Computed values

Calculations on orthorhombic InBPAs (Pmm2) with LAK yield a near-Fermi-level density of states (DOS, window half-width ≈ 0.2 eV) of 0.013 states/eV per atom.

With PBE, we obtain for monoclinic NiCo₂FeB₂ (Cm) a near-Fermi-level density of states (DOS, window half-width ≈ 0.2 eV) of 1.037 states/eV per atom, a spin polarization ratio near the Fermi energy of -45.99 % and a largest single-site spin moment (m_max) of 1.910 μB.